amorphous ZrO2 covered by Co3Ir | r2SCAN (remark: a learned potential made the glass; this method failed a lab check: effective work function on HfO₂) | effective work function 4.557 eV
amorphous HfO2 covered by largely disordered Lu, interfacial oxygen 7 nm⁻² | r2SCAN (remark: a learned potential made the glass; this method failed its lab check) | effective work function 3.371 eV
amorphous HfSiO4 covered by CoTi | r2SCAN (remark: a learned potential made the glass; this method failed a lab check: effective work function on HfO₂) | effective work function 4.075 eV
amorphous ZrO2 covered by crystalline Mo3Ti, interfacial oxygen 7 nm⁻² | r2SCAN (remark: a learned potential made the glass; this method failed its lab check) | effective work function 4.157 eV
amorphous SiO2 covered by RhW | r2SCAN (remark: a learned potential made the glass) | effective work function 4.357 eV | Φ_m of the separated electrode 4.451 eV | work of separation with slabs frozen at the interface geometry 0.924 J/m2
crystalline NbYN2 on amorphous Al2O3 with 7 O/nm² between them | r2SCAN (remark: a learned potential made the glass; this method failed its lab check) | effective work function 5.062 eV
amorphous HfO2 covered by crystalline NbN, interfacial oxygen 2 nm⁻² | r2SCAN (remark: a learned potential made the glass; this method failed its lab check) | effective work function 4.453 eV
amorphous HfO2 covered by largely disordered HfPt | r2SCAN (remark: a learned potential made the glass; this method failed its lab check) | effective work function 3.737 eV